Simulation summary

HSE06 on r²SCAN geometries predicts that an O atom (bonded to 1 In and 2 Ga at 1.81 to 2.10 Å) in a-InGaO (In:Ga = 1:2) (quenched structure 4, no defects) (remark: such values missed their lab check; a learned potential made the glass) has a nuclear quadrupole coupling constant C_Q of ¹⁷O of 6.07 MHz.
rev-vdW-DF2 predicts that the band of the symmetric N-H stretch of NH2 bonded to Si (one mode per cell) at the reacting site after the step N-H* + HfI4 → N-HfI3* + HI on (0001) face of beta-Si3N4 carrying 6.0 NH2 sites and 6.0 NH sites per nm² (lateral cell size 1.5 nm²) (remark: not checked against measurements; the product may have lower forms) has an I_IR per cell (E ⊥ surface) of 1.9 km/mol.
ωB97X-D3(BJ) gives the gas-phase abstraction Rh(Me-amd)(CO)2 + Br → Rh(CH3NC(CH2)NCH3)(CO)2 + HBr (Me-amd: N,N'-dimethylacetamidinate) a S(products) − S(reactants) at 298 K and 1 bar of 21.6 J/(mol K) and a zero-point energy correction to the reaction enthalpy of -19.6 kJ mol⁻¹.
r2SCAN gives a periodically ordered alloy containing 1 Sn_Al per 8 Al lattice sites in AlN (space group P6_3mc, hexagonal) (Al7SnN8 on the wurtzite lattice, uncharged Cm cell, tensile loading in the [0001] direction, other stresses held at zero) (remark: the cell distorts with no load, and only one orientation of that was followed) a transverse strain perpendicular to the loading direction and to [-12-10] at 11.9% tensile strain of -1.8 % and a transverse strain perpendicular to the loading direction and to [-12-10] at 12.5% tensile strain of -1.8 %.
RPBE//rev-vdW-DF2 predicts that the elementary step CH3CH2I(ad) → CH3CHI(ad) + H(ad) on acac-modified Rh(111) (ligand density 1.9 nm⁻²) (1.57 nm² cell, acac: acetylacetonate) (remark: not checked against measurements) has a reaction energy E_rxn, non-interacting separate adsorbates of 0.31 eV.
scalar-relativistic Hartree-Fock gives an isolated pair of neutral Lu and Ta atoms (lowest electronic state found, spin-unrestricted) (remark: unlike r2SCAN's) a net unpaired electron count at an internuclear distance of 0.45 Å of 2, a net unpaired electron count at an internuclear distance of 0.8 Å of 0.00, a net unpaired electron count at an internuclear distance of 1.4 Å of 2, a net unpaired electron count at an internuclear distance of 1.5 Å of 2, a net unpaired electron count at an internuclear distance of 1.6 Å of 2 and a net unpaired electron count at an internuclear distance of 1.8 Å of 6.
r²SCAN+rVV10 on r²SCAN geometries predicts that an added Ge atom in a-TiO2 (Fermi level at the middle of the band gap) (remark: not checked against measurements; a learned potential made the glass) has a charge state with the lowest formation energy of 4 e.
r²SCAN+rVV10 gives an O vacancy near the interface of an amorphous Al2O3 layer on a MoS2 monolayer (layer: amorphous Al2O3, distance from interface 1: 2.1 Å, bonded atoms: 3 Al) (remark: one site in one model; a nearby site is lower; a lower state of another sort isn't counted; includes a wider rearrangement of the stack; not converged with the cell's size; an unsure charge correction; a lower structure may be missing; the same calculation in HSE06 missed its lab check) an E(+2/0) − E_v, 1L-MoS2 of 1.58 eV.